Calculations on the Si(CH3)3(OH)/Mo(110) adsorption system with rev-vdW-DF2 yield a zero-point energy change on adsorption of 0.01 eV, a net Bader charge on the adsorbate of -0.05 e, a work function change on adsorption (one adsorbate per 1.12 nm²) of -0.98 eV and a highest harmonic wavenumber of the adsorbate of 3494 cm-1.